Hf on the Lu site in lutetium(III) fluoride (space group No. 221) (site fraction 1/8) was studied in r2SCAN meta-GGA, where its unit-cell edge length a equals 4.253 angstrom, its doped-site bond distance d_avg, averaged over the 6 nearest neighbours equals 2.080 angstrom and its per-atom volume change ΔV/V0 equals -0.837 %.

Within r²SCAN+rVV10, a ThNiPb(110) slab (space group No. 216) (13.9-Å-thick slab) is found to have an E_surf of 1.58 J/m2.

Within PET-OMat-S (machine-learned potential), Hg on the Ga site (site 3 of 3) in YCu₆Ga₆ (space group No. 12) (site fraction 1/12) is found to have a substitutional energy of 0.87 eV.

Within r2SCAN meta-GGA, a BaLa₂Zn₃(101) slab (space group No. 123) (14.3-Å-thick slab) is found to have a density of states N(E) averaged over approximately EF ± 0.2 eV of 0.939 states/eV per atom.

Neutral Ga on the Zr site in Zr₄ZnGa (space group No. 97) (24-atom supercell) was studied in r2SCAN meta-GGA, where its average outward displacement of the defect's nearest neighbors equals -0.005 angstrom and its displacement d_max of the most displaced host atom equals 0.057 angstrom.

Sn substituting for W (11-fold site) in WAl4 (space group Cm) (1 in 6) was studied in r2SCAN meta-GGA, where its substitutional energy equals 2.58 eV.

Within PET-OMat-S+D3(BJ) (machine-learned potential), In₃Ga₅Se₄S₄ (space group No. 6) is found to have a Voigt–Reuss–Hill shear modulus of 18.21 GPa, a VRH-averaged elastic modulus E of 45.60 GPa and a νH of 0.252.

Ge on the Ga site in ordered Ga₀.₂₅Al₀.₇₅Sb (space group No. 156) (site fraction 1/4) was studied in GGA-PBEsol, where its calculated energy separation between the highest filled and lowest empty states equals 0.000 eV.

Within MACE-MPA-0 (machine-learned potential), a neutral Te vacancy defect in CdI2-type hafnium(IV) telluride (in the hafnium-rich limit, using a cell of 27 atoms) (remark: doubtful: it includes the strain energy of another functional's geometry) is found to have a formation energy of 0.88 eV.

Within HSE06 hybrid DFT, Au on the Pd site (site 1 of 2) in D022 VPd₃ (site fraction 1/24) (remark: doubtful) is found to have a total spin moment ms of the cell of 9.043 μB.

Within HSE06+D3, Sn₃ZnO₄ (space group No. 38) is found to have a unit-cell edge length a of 3.826 angstrom, a b lattice parameter of 7.537 angstrom, a c of 19.37 angstrom, a density of 5.773 g/cm3, an average nearest-neighbor distance of 2.098 angstrom and an average spacing between adjacent layers of 4.843 angstrom.

Within DFT-LDA, a ZrTi₅(10-10) slab (space group No. 189) (17.7-Å-thick slab) is found to have a vacuum work function of 3.44 eV.

Within BEEF-vdW, Pd on the Pt site in RuPt (space group No. 12) (site fraction 1/18) (remark: doubtful: it includes the strain energy of another functional's geometry) is found to have a substitutional energy of 0.08 eV.

Within DFT-LDA, Ir₄PbGe₃ (space group No. 6) (remark: doubtful: it includes the strain energy of another functional's geometry) is found to have a formation energy from the elements of -0.04 eV atom⁻¹.

a half-Heusler TaCoSn(110) slab (6.2-Å-thick slab) was studied in PET-OMat-S (machine-learned potential), where its E_surf equals 2.04 J/m2.

Within DFT-LDA, Ba2In2O5 (space group C2/m) (remark: doubtful: it includes the strain energy of another functional's geometry) is found to have a formation energy from the elements of -2.28 eV atom⁻¹.

Within DFT-LDA, a TiTa(100) slab (space group No. 129) (8.2-Å-thick slab) is found to have a vacuum work function of 3.81 eV.

Bi2STeCl2 (space group P3m1) was studied in r²SCAN+D3(BJ), where its unit-cell edge length a equals 4.144 angstrom and its c equals 12.32 angstrom.

The (100) surface of VMo (space group P4/nmm) (12.2 Å film) was studied in DFT-LDA (remark: doubtful: the cells may differ in a second way, such as a distortion that only some of them made, so their differences needn't come from the stated change), where its density of states N(E) averaged over approximately EF ± 0.2 eV equals 0.955 states/eV per atom.

Within r2SCAN meta-GGA, As on the Se site in a sheet of Ga₄TeSeS₂ (site fraction 1/4) (remark: doubtful) is found to have an ionization potential of 5.60 eV.

a VSn(10-11) slab (space group No. 191) (7.6-Å-thick slab) was studied in HISS, where its density of states N(E) averaged over approximately EF ± 0.2 eV equals 0.372 states/eV per atom.

Within DFT-LDA, GeSSe (space group No. 14) is found to have a calculated bandgap of 1.81 eV.

Fe on the Cu site (site 1 of 3) in La₂NiCu₃Si₄ (space group No. 115) (site fraction 1/9) was studied in r2SCAN meta-GGA, where its density of states N(E) averaged over approximately EF ± 0.4 eV equals 0.400 states/eV per atom, its spin polarization near the Fermi level equals -7.66 %, its total spin moment ms of the cell equals 2.052 μB and its maximum local spin moment equals 2.121 μB.

Ba₃LaRu₂O₉ (space group No. 194) was studied in N12, where its calculated energy separation between the highest filled and lowest empty states equals 0.000 eV.